* (001)-oriented TaGaSb surface (space group P4/nmm): DFT (r2SCAN) specific surface energy 0.82 J/m2
* (01-11)-oriented BaMg2N2 surface (space group P-3m1): r2SCAN+rVV10 specific surface energy 0.73 J/m2
* (110)-oriented Mg3Ni4P4 surface (space group Immm), NM calculation: DFT (r2SCAN) specific surface energy 1.09 J/m2
* (10-17)-oriented corundum-type Co2O3 surface, NM calculation: r2SCAN+U specific surface energy 2.74 J/m2
* Lu5Se6S2 (space group P4332), (111) surface: DFT (r2SCAN) specific surface energy 0.60 J/m2
* Ti3WC4 (space group P63/mmc), (10-11) surface: DFT (PBEsol) specific surface energy 3.10 J/m2
* (301)-oriented CuAl3PN5 surface (space group P21): DFT (r2SCAN) specific surface energy 1.94 J/m2
* ZnAl2GeN4 (space group Pmn21), (120) surface: DFT (r2SCAN) specific surface energy 2.12 J/m2
* (110)-oriented V3O7 surface (space group C2): DFT (r2SCAN) (remark: perhaps lowered by a distortion) specific surface energy 0.37 J/m2
* (001)-oriented Mg3Pt3Au2B surface (space group C2/m): DFT (r2SCAN) specific surface energy 0.88 J/m2
* Zr2Ta4InC4Sb (space group P3m1), (0001) surface: DFT (r2SCAN) specific surface energy 0.17 J/m2
* (100)-oriented La4IrO7 surface (space group C2/m): DFT (r2SCAN) specific surface energy 1.03 J/m2